When ZnTe:Ga (F-43m, N_Ga = 5.6×10²⁰ cm⁻³, 3.12% of Zn sites) (periodic array of neutral dopants, at the undoped r2SCAN+rVV10 lattice, no spin-orbit coupling) is calculated with TASK on r2SCAN geometries (remark: not checked against measurements), the height of the L valley above the bottom of the conduction band in the pure host is 0.259 eV. We ran transition-state theory on rev-vdW-DF2//r2SCAN+rVV10 on the reaction ZnEt* → Zn* + Et* (further dissociation; following ZnEt2 → ZnEt* + Et*; the grafted Zn is bonded to three Cu of the surface) on bare Cu(111) (0.88 nm² cell) (remark: not checked against measurements; other bonds change too) and found that its base-10 logarithm of the barrier-crossing rate constant in s⁻¹ at 100 °C is -0.2, its base-10 logarithm of the barrier-crossing rate constant in s⁻¹ at 200 °C is 2.4, its base-10 logarithm of the barrier-crossing rate constant in s⁻¹ at 300 °C is 4.1 and its base-10 logarithm of the barrier-crossing rate constant in s⁻¹ at 400 °C is 5.4. We ran hybrid DFT (HSE06) on gold at the hafnium position in ordered Hf₀.₅Zr₀.₅O₂ in Pc (polar orthorhombic phase, Hf and Zr in alternate (001) planes, charge -2, spin 1/2, about C1 symmetry, nucleus: O with 1 Hf at 2.14 Å, 2 Zr at 2.15 to 2.23 Å and 1 Au at 2.24 Å, 2.24 Å from the atom with the most spin) and found that its isotropic ¹⁷O hyperfine constant A_iso is -54.0 MHz, its ¹⁷O dipolar hyperfine coupling T (A∥ = a_iso + 2T) is -15.0 MHz, its ¹⁷O quadrupole coupling constant is -1.88 MHz, its asymmetry of the EFG tensor is 0.31, its site spin magnetisation (Voronoi-cell integration) is 0.089 electrons and its s-orbital spin population in the atom's PAW sphere is 0.007 electrons. We ran r2SCAN+rVV10 on a neutral Sc atom on Al's site in clean AlN(0001)-2×2 with Al adatoms (1.00 nm² cell) (remark: this method missed its lab check) and found that its surface segregation energy from the fifth atomic layer to an adatom-bearing site (negative if favourable) is -0.47 eV, its segregation energy from the fifth atomic layer to a threefold top-layer site (negative if favourable) is -1.78 eV and its energy change on moving the solute from the fifth to the third atomic layer (negative if favourable) is -0.05 eV. We ran HSE06 on r2SCAN geometries on an O atom (bonded to 1 In and 2 Ga; 3.09 Å from the defect) at an O vacancy holding one H (charge -1; as H on metal; the missing O was bonded to 1 In, 1 Ga and 1 Zn; nearest metals In at 1.7 Å, Ga at 1.8 Å, Ga at 2.7 Å, Ga at 3.1 Å and In at 3.7 Å) in non-crystalline In–Ga–Zn oxide with [In]:[Ga]:[Zn] = 3:2:1 (remark: such values missed their lab check; a learned potential made the glass; metals trap two of the electrons, and in HSE06 such forms are almost never as stable as charge +1; includes a lasting rearrangement of the glass) and found that its NQCC C_Q for ¹⁷O is 5.40 MHz. When a bilayer of GaSe-type GaInS2 (S-Ga-In-S from the bottom) on ZrS2 in AbC BaaB stacking (sites lettered from the bottom, anions in capitals, strained to a common lattice) is calculated with HSE06 on r2SCAN+rVV10 geometries (remark: not checked against measurements), the VBM relative to the vacuum level above (at 0.21 of the way from Γ to K) is -7.092 eV, the VBM weight on layer 1 from the bottom is 11 %, the VBM weight on layer 2 from the bottom is 89 %, the CBM energy at the M point referenced to the top-surface vacuum level is -5.546 eV, the layer 1 contribution to the CBM (layers counted from the bottom) is 99 % and the layer 2 contribution to the CBM (layers counted from the bottom) is 1 %. We ran RPBE on r2SCAN geometries on calcium diffusion by exchange with a vacancy in titanium(III) nitride (TiN) in Fm3̄m (on Ti's site, paired with a vacancy of Ti) (remark: not checked against measurements) and found that its binding energy of the solute–vacancy pair (positive values mean binding) is 0.03 eV. We ran ωB97M-V//r2SCAN+rVV10 with a CCSD(T) cluster correction on the etch step (*O)2SiF(OH) + HF(g) + NH3(g) → (*O)SiF2(OH) + *OH + NH3(g) (HF breaking the Si-O back bond, with NH3 as the proton's relay) on SiO₂(0001) (α-quartz) with a surface hydroxyl density of 9.7 nm⁻² in the form of geminal silanols (1.44 nm² cell) (remark: not checked against measurements; a proton is already shared or passed in the adsorbed state) and found that its pre-reaction coadsorption energy of both molecules, negative when bound is -1.10 eV. We ran DD-PBE0 on HSE06 geometries on sulfur at the oxygen position neighboring strontium at the hafnium position in monoclinic hafnium(IV) oxide (charge -1, spin 1/2, on the O site with 3 Hf at a mean 2.08 Å, about C1 symmetry, nucleus: O with 3 Hf at 2.09 to 2.15 Å, 2.56 Å from the atom with the most spin) (remark: this charge is never the stable one; the sign means little, as η is near 1) and found that its ¹⁷O quadrupole coupling constant is 1.40 MHz. We ran hybrid DFT (HSE06) on an As vacancy near the interface of pseudomorphic Al₀.₂₅Ga₀.₇₅As on GaAs(001) (2.1 Å into the Al0.25Ga0.75As from interface 1, at a site bonded to 1 Al + 3 Ga) (remark: one site in one model; a metastable level; this method missed its lab check) and found that its vertical CTL from q = +3 to q = +2 with respect to the GaAs VBM is 0.41 eV, its E_relax after vertical transition (+3 → +2) is 0.38 eV and its total mass-weighted displacement, +3/+2 is 4.5 amu^½ Å. We ran RPBE at r2SCAN's lattice on carbon at the nitrogen position neighboring silicon at the aluminum position in wurtzite aluminium nitride (charge 0, Cs symmetry, local vibrational mode: the only one, shared by the defect's Si and C) and found that its harmonic frequency is 945 1/cm. When an Rh atom inserted into amorphous GeS₂ (charge -1, Fermi level at mid-gap, mean over cells' lowest sites) is calculated with r2SCAN+rVV10 on r2SCAN geometries (remark: not checked against measurements; a learned potential made the glass; the guest binds to a flaw of the glass in some cells), the insertion energy relative to bulk Rh is -0.36 eV and the insertion energy relative to an isolated Rh atom is -6.15 eV. When the gas-phase ion-pair formation e⁻ + ScH(OiPr)2 → Sc(OiPr)2⁺ + H⁻ + e⁻ is calculated with PBE0-D3(BJ)//ωB97X-D3(BJ) (remark: not checked against measurements), the thermodynamic threshold energy at 0 K is 7.85 eV. When gas-phase negative ion formation via e⁻ + TeH(NiPr₂) → Te(NiPr₂) + H⁻ is calculated with PBE0-D3(BJ)//ωB97X-D3(BJ) (remark: not checked against measurements), the thermodynamic threshold energy at 0 K is 1.77 eV. We ran rev-vdW-DF2 on CH₂C(O)CHCO_ads on platinum (111) and found that its nearest surface Pt distance from adsorbate C is 2.02 angstrom, its nearest surface Pt distance from adsorbate O is 2.15 angstrom, its d_C–H of the adsorbed species is 1.10 angstrom, its longest C-C bond length in the adsorbate is 1.52 angstrom and its maximum C–O bond distance in the adsorbate is 1.29 angstrom. We ran DFT (r2SCAN) on near-interface oxygen vacancy in a-HfO₂/a-SiO₂ (1.4 Å into the amorphous SiO2 from interface 2, total charge +1, reaction: H in the O vacancy → the vacancy + H on a nearby anion) (remark: one path at one site in one model; an end point may not be fully relaxed; may include a change elsewhere in the stack; the reactants have a lower arrangement; not checked against measurements) and found that its energy of the final state relative to the initial state is 1.04 eV. We ran DD-r2SCAN on carbon at the oxygen position neighboring nitrogen at the oxygen position in alpha-aluminum(III) oxide in R3̄c (in its lowest form at each charge) (remark: the spin is unsure; not checked against measurements) and found that its charge-state +1 relaxation volume, Fermi level pinned to the valence band edge is 7.0 Å³ and its relaxation volume for q = +1, E_F at the CBM is 15.0 Å³. When a vacancy of Sb next to interstitial H in zinc-blende GaSb in F-43m (charge 0, atom: Sb with 4 Ga at 2.61 to 2.69 Å, 4.4 Å from the defect) is calculated with PBEsol ΔSCF on r2SCAN geometries (remark: such values missed their lab check, which had only other elements; one k-point can split like atoms by about 0.3 eV), the Sb 3d core-level shift (CLS) referenced to the ideal bulk crystal is 0.10 eV. When the elementary step *CH₃OH → *CH₃O + *H over Sc/Si-terminated ScSi(010) (lattice parameters ordered c < a < b) is calculated with r2SCAN+rVV10//rev-vdW-DF2 (remark: the same calculation in rev-vdW-DF2 missed its lab check), the activation energy from the adsorbed reactant is 0.43 eV and the TS energy vs. gas-phase reactant is -0.59 eV. We ran ωB97X-D3(BJ) on the activated complex in the gas-phase abstraction reaction of Hf(CH₃O)₄ with atomic fluorine that yields Hf(CH₃O)₃(HCHO) and HF (doublet path) and found that its breaking C–H bond length is 1.32 angstrom, its Mayer bond index of the breaking C···H bond is 0.58, its d(F–H) of the forming bond is 1.28 angstrom and its MBO(F···H) for the bond being formed is 0.33. We ran RPBE on r2SCAN geometries on niobium diffusion by exchange with a vacancy in nickel monoaluminide (NiAl) in Pm3̄m (on Ni's site, paired with a vacancy of Ni, rich limits set by the pure elements or spontaneous vacancies, ignoring other compounds) (remark: the same calculation in r2SCAN missed its lab check; an upper bound; diffusion in real samples may be far faster) and found that its Q with thermal equilibrium vacancies (Ni-rich limit) is 3.30 eV and its Q with thermal equilibrium vacancies (Al-rich limit) is 2.26 eV. When a bilayer of MoSiGeN4 (N-Ge-N-Mo-N-Si-N from the bottom) on WSi2N4 sliding from AbBcBbA BcCaCcB to AbBcBbA CaAbAaC stacking (sites lettered from the bottom, anions in capitals, strained to a common lattice) is calculated with HSE06-D3(BJ) on r2SCAN+rVV10 geometries (remark: not checked against measurements), the change in the electrostatic potential step (top vacuum minus bottom vacuum) is -221.1 mV and the switchable P_2D (half the absolute change in vertical dipole per area) is 0.979 pC/m. When the recoil ejection of AlO from the surface of O-modified Al(111) (1.2 O nm⁻² added to the bare surface) (kick along the outward normal to the group AlO as a whole with ligands that it shared with its neighbours, which has 9 Al-Al and 2 O-Al bonds to the surface and whose Al lies 0.76 Å below the highest atom, 0.83 nm² cell at 0 K) is calculated with PBEsol on r2SCAN geometries (remark: the same calculation in r2SCAN missed its lab check on differences between elements' cohesive energies), the frozen-fragment dissociation energy for loss of neutral AlO is 6.67 eV. We ran hybrid DFT (HSE06) on interstitial Li in MgZnSe2 in P-4m2 (an ordered alloy) and found that its nearest-neighbour Li–Se distance, charge state +1 is 2.45 angstrom. We ran DD-PBE0 + transition-state theory with r2SCAN prefactors on interstitial H in amorphous In-Ga oxide (In:Ga = 2:1) (180-atom sample no. 6) (remark: a learned potential made the glass; the activation energy is too high, to judge by measurements) and found that its log10 D_0 (cm²/s), q = +1, 100–400 °C is -0.7. When an O atom (bonded to 1 In, 1 Ga and 2 Zn; 3.22 Å from the defect) at interstitial H (charge +1; as a hydroxyl; nearest metals Zn at 2.4 Å, Zn at 2.5 Å, Zn at 2.5 Å, In at 2.6 Å and In at 3.0 Å) in non-crystalline In–Ga–Zn oxide with [In]:[Ga]:[Zn] = 2:1:2 is calculated with DFT (r2SCAN) (remark: such values missed their lab check; a learned potential made the glass; includes a lasting rearrangement of the glass), the NQCC C_Q for ¹⁷O is 1.78 MHz and the asymmetry η_Q of the quadrupole coupling tensor is 0.58. We ran binary-encounter-Bethe (BEB) theory on G0W0 levels//ωB97X-D3(BJ) on gaseous Fe(C4H6) (name: (butadiene)iron) (remark: not checked against measurements) and found that its total electron-impact ionization cross section at 8 eV is 0.232 Å², its total electron-impact ionization cross section at 10 eV is 0.933 Å², its total electron-impact ionization cross section at 12 eV is 1.76 Å², its total electron-impact ionization cross section at 15 eV is 3.48 Å², its total electron-impact ionization cross section at 20 eV is 6.46 Å² and its total electron-impact ionization cross section at 30 eV is 10.7 Å². When the second intermediate in the aqueous cleavage of the Si-O bond of Si(CH3)2(OH)-OSi(OH)3 (a cluster model of a low-k organosilicate) by H2PO4⁻ (3 further explicit waters, etchant at 1 mol/L, associative path; at this point: adduct) is calculated with B3LYP-D4/C-PCM, the silicon–oxygen separation along the bond to the leaving group is 1.710 angstrom. We ran DFT (r2SCAN) on Cd migration by the vacancy mechanism in Pd2Si in P-62m (on Pd's site, paired with a vacancy of Pd) (remark: this method missed its lab check) and found that its extrinsic diffusion activation energy (fixed vacancy concentration) is 1.14 eV. When gaseous IrHCpCl is calculated with ωB97X-D3(BJ), the permanent dipole moment is 5.72 D. We ran PBEsol ΔSCF on r2SCAN geometries on chlorine at the oxygen position neighboring a hydrogen interstitial in red copper oxide (Cu₂O) in Pn3̄m (charge 0, atom: O with 4 Cu at 1.82 to 1.96 Å, 2.0 Å from the defect) (remark: such values missed their lab check) and found that its O 1s core-level shift (CLS) referenced to the ideal bulk crystal is -0.45 eV. In experiments on SiC (β (3C), F-43m) at ambient pressure, a = 3.073, c = 7.57 Å (hexagonal setting of cubic cell). We ran DFT (PBEsol) on carborundum (SiC) in F4̄3m (under a constant hydrostatic pressure of 4 GPa) and found that its a is 4.334 angstrom.